Computed values

Q: What does r2SCAN+rVV10 give for the point defect $\mathrm{S_{N}}$ (next to 3 V and 3 W) in CrV$_{2}$WN$_{4}$ [P-6m2, No. 187] (1 in 16)?
A: The substitutional energy is 3.15 eV.

Task: estimate the PET-OMat-S (machine-learned potential) result for ZrTi$_{3}$PdAu [I4/mmm, No. 139] (remark: doubtful: it relaxed to a cell whose proportions differ from the given one's by over 8%).
Answer: G$_{VRH}$ 34.47 GPa, Young's modulus (Voigt–Reuss–Hill average) 94.70 GPa, highest Γ-point phonon frequency of the simulation cell 273.0 cm⁻¹, alloy formation enthalpy from the P4/mmm parent compounds Zr$_{4}$PdAu and Ti$_{4}$PdAu 25.62 meV atom⁻¹, Hill-averaged Poisson ratio 0.373 and polycrystalline longitudinal elastic wave velocity v$_{l}$ 4.519 km/s

Q: What does r2SCAN give for P substituting for C (site 1 of 8) in NbSi3C4 [Pm] (1 in 16)?
A: The near-Fermi-level density of states (DOS, window half-width ≈ 0.4 eV) is 0.185 states/eV per atom.

Q: What does HSE12s give for the (11-20) facet of Hf$_{2}$WTiC$_{4}$ [R3m, No. 160] (7.9 Å film)?
A: The near-Fermi-level density of states (DOS, window half-width ≈ 0.2 eV) is 0.215 states/eV per atom.

Q: What does r2SCAN give for the (100) facet of Hf$_{3}$Al$_{2}$ [P4$_{2}$/mnm, No. 136] (7.5 Å film)?
A: The near-Fermi-level density of states (DOS, window half-width ≈ 0.2 eV) is 1.008 states/eV per atom.

Task: estimate the PBEsol result for the point defect $\mathrm{V_{Rh}}^{0}$ (site 1 of 2) in Ta$_{2}$Rh$_{3}$ [Fdd2, No. 43] (30-atom cell, Rh-rich).
Answer: formation energy 2.41 eV

Task: estimate the PBEsol result for the point defect $\mathrm{V_{S}}^{0}$ (site 2 of 2) in ordered ZnS$_{0.75}$Te$_{0.25}$ [P-4m2, No. 115] (32-atom cell).
Answer: average outward movement of the atoms coordinating the defect site -0.100 Å and maximum host-atom displacement 0.636 Å

In the lab, Cu2CdSnS4 (I-42m) shows a band gap of 1.38 eV (tetragonal).
Task: estimate the rVV10 result for stannite copper cadmium tin sulfide [I-42m, No. 121].
Answer: calculated width of the largest electronic gap close to E$_{F}$ 0.407 eV and calculated HOMO-LUMO gap 0.017 eV

Task: estimate the MGGAC result for the point defect $\mathrm{Te_{I}}$ in a sheet of LaPtI (1 in 8) (remark: doubtful).
Answer: electron affinity (EA) 4.91 eV

Q: What does r2SCAN give for the point defect $\mathrm{V_{Ge}}^{0}$ (10-fold site) in BaRh$_{6}$Ge$_{4}$ [P-6m2, No. 187] (33-atom cell)?
A: The near-Fermi-level density of states (DOS, window half-width ≈ 0.4 eV) is 0.522 states/eV per atom.

Q: What does PBEsol+D3(BJ) give for La$_{3}$LuO$_{6}$ [Cm, No. 8]?
A: The m$_{e}$* is 1.45 mₑ.

Q: What does LDA give for the point defect $\mathrm{Al_{As}}^{0}$ (site 4 of 5) in Ga$_{2}$Al$_{2}$BAs$_{5}$ [Cm, No. 8] (30-atom cell, from the pure elements) (remark: doubtful: it includes the strain energy of another functional's geometry)?
A: The formation energy is 2.66 eV.